When CuAlSSe (I2_12_12_1, No. 24) is calculated with MACE-MPA-0 (machine-learned potential), the cell volume per atom is 20.5 Å³ per atom.
We ran r²SCAN on Ca2BN2Br (R-3m, No. 166) (remark: without LO-TO splitting) and found that its highest-frequency Γ mode without LO–TO splitting is 1771 cm^-1.
When HfPt2Ni (P4/mmm, No. 123) is calculated with GGA-PBEsol, the cell volume per atom is 14.8 Å³ per atom.
We ran r2SCAN-L on CaPdTe (F-43m, No. 216) and found that its cell volume per atom is 24.7 Å³ per atom.
When Ba2Zn3CdO6 (C2) is calculated with AM05, the E_f is -1.82 eV per atom.
When K4BrCl3 (Imm2) is calculated with r²SCAN, the mean clamped-ion dielectric constant is 2.006 and the directionally averaged long-wavelength refractive index is 1.416.
When NaKTa2S4 (P-3m1, No. 164) is calculated with r²SCAN, the average κL at room temperature is 16.55 W/m·K, the lattice contribution to the thermal conductivity normal to the c axis at room temperature is 23.09 W/m·K, the lattice thermal conductivity in the c direction at room temperature is 3.484 W/m·K and the average κL at room temperature (isotopically pure) is 16.76 W/m·K.
We ran r²SCAN on Sc2SbBi (P6_3/mmc, No. 194) (pressurized to 1.5 GPa) and found that its cell parameter a is 4.177 Å, its lattice constant c is 13.74 Å, its density is 6.730 g/cm³, its ⟨dNN⟩ is 2.940 Å and its mean distance d_avg of the 6 nearest atoms from the Sb site is 2.919 Å.